Simulation summary

Within r2SCAN, cubic perovskite MnTlF₃ (+2.25% [001] uniaxial strain) (remark: doubtful) is found to have a hole mass (harmonic mean over directions) of 3.627 m_e.